formula	system	functional	remark	potential energy of interaction with the atoms 1.2 Å apart [eV]	potential energy of interaction with the atoms 1.3 Å apart [eV]	potential energy of interaction with the atoms 1.4 Å apart [eV]	potential energy of interaction with the atoms 1.5 Å apart [eV]	potential energy of interaction with the atoms 1.6 Å apart [eV]	potential energy of interaction with the atoms 1.8 Å apart [eV]
isolated neutral Ga–Sr diatomic system	pair energy minus the sum of the isolated-atom energies, lowest state found	scalar-relativistic r²SCAN	not checked against measurements	62.02	42.18	28.96	20.10	14.11	7.047